{"formula": "Y2CrSbO7", "sg": "Imma, no. 74", "xc": "a learned potential, at 300 K with vibrations, on a structure that the potential relaxed and DFT didn't", "volume at 300 K with vibrations by a learned potential [Å³ per atom]": 11.96}
{"formula": "ZrNbC2", "sg": "P4/nmm", "xc": "r2SCAN", "resistivity at 300 K of a square wire 8 nm wide in r2SCAN [μΩ cm]": 37.8}
{"formula": "K2NaAl3Sn15", "sg": "P1, no. 1", "case": "temperature: 900, bands: hse06, carriers: holes, doping: 19", "xc": "phonons at Γ and the response to a field (r2SCAN+rVV10)", "static permittivity, as AMSET was given it": 18.9, "polar phonon's effective energy [meV]": 7}
{"formula": "HgCd2ZnSb4", "sg": "P21", "case": "temperature: 600, bands: hse06, carriers: holes, doping: 19", "xc": "phonons at Γ and the response to a field (r2SCAN)", "static permittivity, as AMSET was given it": 35.3, "polar phonon's effective energy [meV]": 10}
{"formula": "KLaCd2Te2S2", "sg": "P-3m1, no. 164", "case": "bands: hse06, direction: fastest, kelvin: 300, field: 100, length: 50", "xc": "ensemble Monte Carlo (on r2SCAN's valleys corrected by HSE06)", "electron mobility along the field by Monte Carlo [cm²/(V s)]": 330}
{"formula": "Si7P9H3", "sg": "P3", "xc": "TASK", "computed band gap [eV]": 1.89}
{"formula": "Dy3GaO6", "sg": "Cmc21, no. 36", "xc": "r2SCAN", "remark": "4f moments left out", "net moment [μB per atom]": 0.00}
{"formula": "Ni3Ge4", "sg": "C2/m, no. 12", "xc": "r2SCAN", "energy of formation [eV per atom]": -0.19}
{"formula": "Ca3MgAg3", "sg": "Cmcm, no. 63", "xc": "PBEsol", "energy of formation [eV per atom]": -0.29}
{"formula": "BaPd5Sb4", "sg": "I-4, no. 82", "xc": "PBEsol", "volume [Å³ per atom]": 23.3}
{"formula": "potassium dithioferrate (KFeS2)", "sg": "C2/c, no. 15", "measured": "KFeS2 (phase not stated): ordered moment 2.37 μB (single crystal, for Fe, 77 K, neutron diffraction)", "xc": "r2SCAN", "largest atomic moment [μB]": 3.46, "magnetisation [T]": 0.00, "lead of parallel spins over the best other order [meV per magnetic atom]": -406}
{"formula": "Y4BrCl3", "sg": "P3m1, no. 156", "xc": "r2SCAN+rVV10", "remark": "the magnetic order is undecided", "largest atomic moment [μB]": 0.16, "magnetisation [T]": 0.00, "lead of parallel spins over the best other order [meV per magnetic atom]": 0.0}